- VNbO4 (100) surface in P-42_1m, 4.7 Å film: vdW-DF largest atomic spin magnetic moment 1.774 μB
- PtAg5 (110) surface in P4/mmm, 4.0 Å film: r2SCAN+SOC (remark: doubtful) near-Fermi-level density of states (DOS, window half-width ≈ 0.2 eV) 0.428 states/eV per atom
- Ti4C2PSe in P-6m2: DFT-PBEsol (remark: without LO-TO splitting) highest phonon wavenumber at q = 0 (without LO–TO splitting) 597 cm^-1
- Pb3Sn2S5 (100) surface in C2/m, 10.6 Å film: DFT-PBEsol ionization potential (IP) 4.95 eV
- HfMnIr2Co2Al2 in P-4m2: AM05 near-Fermi-level density of states (DOS, window half-width ≈ 0.4 eV) 0.334 states/eV per atom, spin polarization near E_F 37.71 %, largest atomic spin magnetic moment 3.131 μB
- GdAgSi in P-62m, Hf substitutional on Gd, 1 in 9: DFT (r2SCAN) near-Fermi-level density of states (DOS, window half-width ≈ 0.4 eV) 0.224 states/eV per atom, spin polarization near E_F 28.38 %, total magnetic moment per cell 56.78 μB, largest atomic spin magnetic moment 7.125 μB
- Ca5Zn3 in Fmmm, Ag substituting for Zn (site 2 of 3), 1 in 12: DFT (r2SCAN) substitution energy -0.16 eV
- Ni5As2 in Ibam: hybrid DFT (HSE06) near-Fermi-level density of states (DOS, window half-width ≈ 0.4 eV) 0.375 states/eV per atom
- Ba2PtPd in P21/m, (100) surface, 11.4 Å film: hybrid DFT (HSE06) work function φ 2.51 eV
- ordered Si0.5Ge0.5N2 in P2_1/c: DFT-PBEsol calculated bandgap energy 2.96 eV
- La4P3Sb in Pmmm, C substituting for P (site 2 of 2), 1 in 12: BEEF-vdW (remark: doubtful: it includes the strain energy of another functional's geometry) substitution energy 4.70 eV
- ordered Si0.5Sn0.5 in I-4m2, Mg substitutional on Sn (next to 4 Sn), 1 in 25: MS-PBEl near-Fermi-level density of states (DOS, window half-width ≈ 0.4 eV) 0.126 states/eV per atom
- V6MoFe in Pm-3, neutral antisite vanadium on the Mo sublattice, 32-atom cell, from the pure elements: hybrid DFT (HSE06) (remark: doubtful: it includes the strain energy of another functional's geometry) defect formation energy -0.24 eV
- Mn2AlSi in P4/mmm: DFT (LDA) near-Fermi-level density of states (DOS, window half-width ≈ 0.2 eV) 0.852 states/eV per atom, average Fermi velocity 2.900 10⁵ m/s, spin polarization near E_F -77.67 %, largest atomic spin magnetic moment 1.347 μB
- Sn2GeSeTe2 in P3m1, Bi substitutional on Se (next to 6 Sn), 1 in 6: DFT-PBEsol calculated gap between the highest occupied and lowest unoccupied levels 0.000 eV
- In2GaAl3Sb6 in P1, Pb substitutional on Al (site 1 of 2), 1 in 9: SevenNet-l3i5+D3(BJ) (machine-learned potential) substitution energy 0.56 eV